Simulation summary

1. HfSnS4 (space group Cmmm): PBEsol density of states within about 0.2 eV of the Fermi energy 0.088 states/eV per atom
2. LaAu (space group Cmcm): PBEsol density of states within about 0.2 eV of the Fermi energy 0.742 states/eV per atom, mean carrier speed at the Fermi energy 4.361 10⁵ m/s